{"compound": "gaseous VH(vinyl)3", "system": "name: hydridotrivinylvanadium", "method": "binary-encounter-Bethe (BEB) theory on G0W0 levels//ωB97X-D3(BJ)", "remark": "not checked against measurements", "peak total electron-impact ionization cross section [Å²]": 21.1, "electron energy at the peak of the ionization cross section [eV]": 72}
{"compound": "gaseous SiF3(OEt)", "system": "name: ethoxytrifluorosilane", "method": "binary-encounter-Bethe (BEB) theory on G0W0 levels//ωB97X-D3(BJ)", "remark": "this method missed its lab check", "peak total electron-impact ionization cross section [Å²]": 12.3}
{"compound": "gaseous SeCl(OSiMe3)", "system": "name: chloro(trimethylsiloxo)selenium", "method": "binary-encounter-Bethe (BEB) theory on G0W0 levels//ωB97X-D3(BJ)", "remark": "this method missed its lab check", "peak total electron-impact ionization cross section [Å²]": 21.9}
{"compound": "gaseous SnCl(NMe2)2", "system": "name: chlorobis(dimethylamido)tin", "method": "binary-encounter-Bethe (BEB) theory on G0W0 levels//ωB97X-D3(BJ)", "remark": "this method missed its lab check", "peak total electron-impact ionization cross section [Å²]": 25.3}
{"compound": "gaseous PCl2(NHMe)", "system": "name: dichloro(methylamino)phosphine", "method": "binary-encounter-Bethe (BEB) theory on Hartree-Fock orbitals with an ωB97M-V threshold", "remark": "this method missed its lab check", "peak total electron-impact ionization cross section [Å²]": 14.1}
{"compound": "gaseous IrCl2(NH2)", "system": "name: amidodichloroiridium", "method": "binary-encounter-Bethe (BEB) theory on G0W0 levels//ωB97X-D3(BJ)", "remark": "not checked against measurements", "peak total electron-impact ionization cross section [Å²]": 16.8, "electron energy at the peak of the ionization cross section [eV]": 70}
{"compound": "gaseous PCl2", "system": "name: phosphorus dichloride", "method": "binary-encounter-Bethe (BEB) theory on Hartree-Fock orbitals with an ωB97M-V threshold", "remark": "this method missed its lab check", "peak total electron-impact ionization cross section [Å²]": 9.44}
{"compound": "gaseous GaMe2(iPr-amd)", "system": "name: (N,N'-diisopropylacetamidinato)dimethylgallium", "method": "binary-encounter-Bethe (BEB) theory on Hartree-Fock orbitals with an ωB97M-V threshold", "remark": "this method missed its lab check", "peak total electron-impact ionization cross section [Å²]": 32.8}
{"compound": "gaseous InMe(NMe3)", "system": "name: methyl(trimethylamine)indium", "method": "binary-encounter-Bethe (BEB) theory on G0W0 levels//ωB97X-D3(BJ)", "remark": "this method missed its lab check", "peak total electron-impact ionization cross section [Å²]": 20.3}
{"compound": "gaseous SrCl", "system": "name: strontium monochloride", "method": "binary-encounter-Bethe (BEB) theory on G0W0 levels//ωB97X-D3(BJ)", "remark": "this method missed its lab check", "peak total electron-impact ionization cross section [Å²]": 9.41}
{"compound": "gaseous Zn(OiPr)2", "system": "name: diisopropoxozinc", "method": "binary-encounter-Bethe (BEB) theory on G0W0 levels//ωB97X-D3(BJ)", "remark": "this method missed its lab check", "peak total electron-impact ionization cross section [Å²]": 23.3}
{"compound": "gaseous GaMeI", "system": "name: iodo(methyl)gallium", "method": "binary-encounter-Bethe (BEB) theory on Hartree-Fock orbitals with an ωB97M-V threshold", "remark": "this method missed its lab check", "peak total electron-impact ionization cross section [Å²]": 11.6}
{"compound": "gaseous AlMe2(NEt2)", "system": "name: (diethylamido)dimethylaluminium", "method": "binary-encounter-Bethe (BEB) theory on G0W0 levels//ωB97X-D3(BJ)", "remark": "this method missed its lab check", "peak total electron-impact ionization cross section [Å²]": 24.3}
{"compound": "gaseous BH3(NHMe2)", "system": "name: (dimethylamine)trihydridoboron", "method": "binary-encounter-Bethe (BEB) theory on Hartree-Fock orbitals with an ωB97M-V threshold", "remark": "this method missed its lab check", "peak total electron-impact ionization cross section [Å²]": 11.2}
{"compound": "gaseous Hf(NEtMe)3", "system": "name: tris(ethylmethylamido)hafnium", "method": "binary-encounter-Bethe (BEB) theory on G0W0 levels//ωB97X-D3(BJ)", "remark": "not checked against measurements", "peak total electron-impact ionization cross section [Å²]": 41.3, "electron energy at the peak of the ionization cross section [eV]": 70}
{"compound": "gaseous ZrCp", "system": "name: (cyclopentadienyl)zirconium", "method": "binary-encounter-Bethe (BEB) theory on G0W0 levels//ωB97X-D3(BJ)", "remark": "not checked against measurements; a ground state's spin is unsure", "peak total electron-impact ionization cross section [Å²]": 20.4, "electron energy at the peak of the ionization cross section [eV]": 60}
{"compound": "gaseous GeH(OMe)", "system": "name: hydrido(methoxo)germanium", "method": "binary-encounter-Bethe (BEB) theory on Hartree-Fock orbitals with an ωB97M-V threshold", "remark": "this method missed its lab check", "peak total electron-impact ionization cross section [Å²]": 8.16}
{"compound": "gaseous SiH2", "system": "name: silylene", "method": "binary-encounter-Bethe (BEB) theory on G0W0 levels//ωB97X-D3(BJ)", "remark": "this method missed its lab check", "peak total electron-impact ionization cross section [Å²]": 5.01}
{"compound": "gaseous W(NH2)3", "system": "name: triamidotungsten", "method": "binary-encounter-Bethe (BEB) theory on G0W0 levels//ωB97X-D3(BJ)", "remark": "not checked against measurements", "peak total electron-impact ionization cross section [Å²]": 15.9, "electron energy at the peak of the ionization cross section [eV]": 69}
{"compound": "gaseous ZnHMe", "system": "name: hydrido(methyl)zinc", "method": "binary-encounter-Bethe (BEB) theory on G0W0 levels//ωB97X-D3(BJ)", "remark": "this method missed its lab check", "peak total electron-impact ionization cross section [Å²]": 6.82}
{"compound": "gaseous Ta(NtBu)(OH)2", "system": "name: (tert-butylimido)dihydroxotantalum", "method": "binary-encounter-Bethe (BEB) theory on G0W0 levels//ωB97X-D3(BJ)", "remark": "not checked against measurements", "peak total electron-impact ionization cross section [Å²]": 23.7, "electron energy at the peak of the ionization cross section [eV]": 74}
{"compound": "gaseous SnCl2(OMe2)", "system": "name: dichloro(dimethyl ether)tin", "method": "binary-encounter-Bethe (BEB) theory on Hartree-Fock orbitals with an ωB97M-V threshold", "remark": "this method missed its lab check", "peak total electron-impact ionization cross section [Å²]": 17.1}
{"compound": "gaseous InMe(dmp)", "system": "name: (3-dimethylaminopropyl)(methyl)indium", "method": "binary-encounter-Bethe (BEB) theory on G0W0 levels//ωB97X-D3(BJ)", "remark": "this method missed its lab check", "peak total electron-impact ionization cross section [Å²]": 25.7}
{"compound": "gaseous PbF2", "system": "name: lead difluoride", "method": "binary-encounter-Bethe (BEB) theory on Hartree-Fock orbitals with an ωB97M-V threshold", "remark": "this method missed its lab check; too low, as an outer core shell is left out", "peak total electron-impact ionization cross section [Å²]": 5.27}
{"compound": "gaseous ZrCl3(O2CH)", "system": "name: trichloro(formato)zirconium", "method": "binary-encounter-Bethe (BEB) theory on G0W0 levels//ωB97X-D3(BJ)", "remark": "not checked against measurements", "peak total electron-impact ionization cross section [Å²]": 18.6, "electron energy at the peak of the ionization cross section [eV]": 78}
{"compound": "gaseous SnMe3(SiMe3)", "system": "name: trimethyl(trimethylsilyl)tin", "method": "binary-encounter-Bethe (BEB) theory on Hartree-Fock orbitals with an ωB97M-V threshold", "remark": "this method missed its lab check", "peak total electron-impact ionization cross section [Å²]": 25.1}
{"compound": "gaseous AlH3(OMe2)", "system": "name: (dimethyl ether)trihydridoaluminium", "method": "binary-encounter-Bethe (BEB) theory on G0W0 levels//ωB97X-D3(BJ)", "remark": "this method missed its lab check", "peak total electron-impact ionization cross section [Å²]": 12.0}
{"compound": "gaseous SiCl3(OiPr)", "system": "name: trichloro(isopropoxy)silane", "method": "binary-encounter-Bethe (BEB) theory on Hartree-Fock orbitals with an ωB97M-V threshold", "remark": "this method missed its lab check", "peak total electron-impact ionization cross section [Å²]": 19.9}
{"compound": "gaseous Ru(C4H6)", "system": "name: (butadiene)ruthenium", "method": "binary-encounter-Bethe (BEB) theory on G0W0 levels//ωB97X-D3(BJ)", "remark": "not checked against measurements", "peak total electron-impact ionization cross section [Å²]": 20.2, "electron energy at the peak of the ionization cross section [eV]": 66}
{"compound": "gaseous GaF3(CO)", "system": "name: carbonyltrifluorogallium", "method": "binary-encounter-Bethe (BEB) theory on Hartree-Fock orbitals with an ωB97M-V threshold", "remark": "this method missed its lab check; its ionization threshold is unsure", "peak total electron-impact ionization cross section [Å²]": 7.78}
{"compound": "gaseous InMe2Et", "system": "name: ethyldimethylindium", "method": "binary-encounter-Bethe (BEB) theory on Hartree-Fock orbitals with an ωB97M-V threshold", "remark": "this method missed its lab check", "peak total electron-impact ionization cross section [Å²]": 16.0}
{"compound": "gaseous MgH(NMe2)", "system": "name: (dimethylamido)hydridomagnesium", "method": "binary-encounter-Bethe (BEB) theory on G0W0 levels//ωB97X-D3(BJ)", "remark": "this method missed its lab check", "peak total electron-impact ionization cross section [Å²]": 12.4}